Simulation summary

When Li₂Ba₂US₅ (C2/m) is calculated with r2SCAN (remark: without LO-TO splitting), the highest phonon wavenumber at q = 0 (without LO–TO splitting) is 452 cm^-1.

We ran r2SCAN on MgNbRuIn (F4̄3m) (remark: without LO-TO splitting) and found that its highest phonon wavenumber at q = 0 (without LO–TO splitting) is 313 cm^-1.